Calculated properties

Compound & Space group & Case & Functional & Result \\
\hline
Ca1 Pt2 Sn1 Ti1 & I$\bar{4}$m2, no. 119 & - & GGA-PBEsol & lowest optical phonon frequency at Γ (imaginary shown as negative) 77.06 1/cm \\
Ca1 O6 S2 & R3, no. 146 & - & HSE06+D3(BJ) & lowest optical phonon frequency at Γ (imaginary shown as negative) 97.70 1/cm \\
Al1 Ca1 Ni4 & F$\bar{4}$3m, no. 216 & - & r²SCAN & lowest optical phonon frequency at Γ (imaginary shown as negative) 126.0 1/cm \\
Bi1 I1 Na2 O6 & Fm$\bar{3}$m, no. 225 & - & LDA & lowest optical phonon frequency at Γ (imaginary shown as negative) -188.6 1/cm \\
ScVO$_4$ (scandium vanadate) & P2/c, no. 13 & - & r²SCAN & lowest optical phonon frequency at Γ (imaginary shown as negative) 57.83 1/cm; mean clamped-ion dielectric constant 6.021; static refractive index n(0) averaged over directions 2.454 \\
PbO & Pnma & at 1 GPa & LDA & lowest optical phonon frequency at Γ (imaginary shown as negative) 19.42 1/cm \\
Al4 Co1 Ni2 Rh1 & Pmmm, no. 47 & - & HSE & lowest optical phonon frequency at Γ (imaginary shown as negative) 143.1 1/cm \\
Ga1 O12 Sc6 Y1 & R$\bar{3}$, no. 148 & - & HSE & lowest optical phonon frequency at Γ (imaginary shown as negative) 126.1 1/cm \\
FeGe$_2$ (iron digermanide) & I4/mcm, no. 140 & +2.4% (110) biaxial strain & r²SCAN & lowest optical phonon frequency at Γ (imaginary shown as negative) 116.3 1/cm \\
Cs5AgCl4 & I4/mmm & -1.6% uniaxial strain along [001] & r²SCAN & lowest optical phonon frequency at Γ (imaginary shown as negative) 13.77 1/cm \\
Cr2MoRh9 & P-3m1 & - & PET-OMat-S (machine-learned potential) & lowest optical phonon frequency at Γ (imaginary shown as negative) 105.7 1/cm \\
C4 Hf1 Si3 & Amm2, no. 38 & - & GGA-PBEsol & lowest optical phonon frequency at Γ (imaginary shown as negative) 130.4 1/cm; mean clamped-ion dielectric constant 9.888; static refractive index n(0) averaged over directions 3.145 \\
Si1 Zn2 & Fm$\bar{3}$m, no. 225 & - & HISS & lowest optical phonon frequency at Γ (imaginary shown as negative) 141.2 1/cm \\
Hf1 Mo4 Sc1 & F$\bar{4}$3m, no. 216 & under 5 GPa pressure & GGA-PBEsol & lowest optical phonon frequency at Γ (imaginary shown as negative) 144.5 1/cm \\
Sb3 Sc1 Se4 Te2 & Pm, no. 6 & - & rVV10 & lowest optical phonon frequency at Γ (imaginary shown as negative) 45.22 1/cm \\
Pt3Ni2Au & P4/mmm & at 7.5 GPa & GGA-PBEsol & lowest optical phonon frequency at Γ (imaginary shown as negative) 65.25 1/cm \\